Simulation summary

At the DFT-PBEsol level, tetragonal Fe7Sn (space group I4/mmm) (uniaxial strain ∥ [001]: -1%) shows a mean atomic volume of 12.0 A^3/atom.
At the DFT (r2SCAN) level, rhombohedral In5N2As2Sb (space group R3m) (uniaxial strain ∥ [0001]: -2%) shows an a of 4.057 Å, a lattice constant c of 50.19 Å, a crystal density of 6.083 g cm⁻³, an average nearest-neighbor distance of 2.373 Å, a min. Sb–1NN distance of 2.745 Å and a longest center-to-vertex distance in the Sb coordination polyhedron of 2.798 Å.
According to r2SCAN-L, tetragonal Ti4MoRu3 (space group P4/mmm) has a heat of formation of -0.60 eV/atom.
At the MACE-MPA-0+D3(BJ) (machine-learned potential) level, orthorhombic BeMg3SeTe3 (space group Amm2) shows a frequency of the lowest Γ-point optical mode (negative values denote imaginary frequencies) of 44.36 1/cm.
At the SevenNet-l3i5 (machine-learned potential) level, tetragonal Ca3CuN2O (space group P4/mmm) (uniaxial strain ∥ [001]: +2%) shows an E_strained − E_unstrained of 2.492 meV/atom and a longitudinal stress in uniaxial tension (+) or compression (−) of 2.496 GPa.
According to BEEF-vdW, monoclinic AuSbSe (space group C2/m) has a mean density of states in a window of roughly ±0.2 eV centred on EF of 0.206 states/eV per atom.
At the hybrid DFT (HSE06) level, trigonal PbRh2S6 (space group P-31m) shows a calculated electronic band gap of 0.00 eV.
At the rVV10 level, SnSc6Te10 (space group R-3m) shows a mean atomic volume of 31.0 A^3/atom.
According to DFT-PBEsol, tetragonal MgV4Co5 (space group P4/mmm) (remark: doubtful) has a mean density of states in a window of roughly ±0.2 eV centred on EF of 0.998 states/eV per atom and a largest local spin magnetic moment μ_spin of 1.221 Bohr magnetons.
At the PBEsol+DMFT level, V2Ti2S5Se3 (space group Pm) shows a largest paramagnetic-state d-shell local moment at long times of 0.689 Bohr magnetons, a largest instantaneous d-shell moment m_inst of 1.891 Bohr magnetons and a quasiparticle mass renormalization of 1.472.
At the DFT-PBEsol level, monoclinic chromium selenide bromide (space group C2/m) (spin-parallel state) shows a largest local spin magnetic moment μ_spin of 3.276 Bohr magnetons.
At the SOGGA11 level, InBAs2 (space group P3m1) shows a mean density of states in a window of roughly ±0.2 eV centred on EF of 0.298 states/eV per atom.
At the PET-OMAD-S (machine-learned potential) level, rhombohedral SrY4Se5 (space group R-3m) shows a Voigt–Reuss–Hill shear modulus of 30.58 GPa, a Young's modulus E in the Hill approximation of 80.49 GPa, a C11 of 112.8 GPa, a C12 of 44.18 GPa, a C13 of 61.03 GPa and a C33 of 98.14 GPa.
According to optB88-vdW, tetragonal CoCu3Al4 (space group P4/mmm) has a net magnetization of 0.03 μB/atom.
According to rVV10, CS2 (space group Cmce) (+1.5% biaxial strain in the (010) plane) has an E_strained − E_unstrained of 0.314 meV/atom and a mean biaxial stress (tension positive) of 0.153 GPa.
According to hybrid DFT (HSE06), monoclinic VSn3S6Se2 (space group C2) has a net magnetization of 0.08 μB/atom.
At the DFT-PBEsol level, rhombohedral BaSrZr2O6 (space group R3m) (at 5 gigapascals) shows a volumetric strain of -2.943 %.
At the DFT-PBEsol level, orthorhombic Pt2FeCo (space group Imm2) shows an a of 2.764 Å, a b-axis lattice constant of 4.361 Å, a lattice constant c of 8.811 Å, a crystal density of 15.79 g cm⁻³ and an average nearest-neighbor distance of 2.459 Å.
At the DFT (r2SCAN) level, orthorhombic Y2BiTe (space group Imma) shows a calculated electronic band gap of 0.00 eV.
According to DFT-PBEsol, Pt5Ag (space group P4/mmm) has a mean atomic volume of 15.2 A^3/atom.
At the MACE-MPA-0 (machine-learned potential) level, orthorhombic CdSr2RhO5 (space group Immm) (under biaxial strain of -0.75% in the (001) plane) shows an E_strained − E_unstrained of 0.983 meV/atom and a mean biaxial stress (tension positive) of -1.445 GPa.
At the HISS level, monoclinic AuIn (space group P2_1/m) shows a calculated electronic band gap of 0.00 eV. As measured, AuIn (phase not stated) has a band gap of 0 eV (a metal, no gap).
According to PET-OMAD-S (machine-learned potential), rhombohedral Ag9Al5Si (space group R3) has a mean atomic volume of 17.5 A^3/atom.
According to DFT (LDA), cubic Sc2GaZn (space group Fm-3m) has a frequency of the lowest Γ-point optical mode (negative values denote imaginary frequencies) of 158.0 1/cm.